Formula & Space group & System & Functional & Average volume per atom [A^3/atom] \\
\hline
Pd42B18S & P3 & no spin & DFT-r2SCAN & 13.1 \\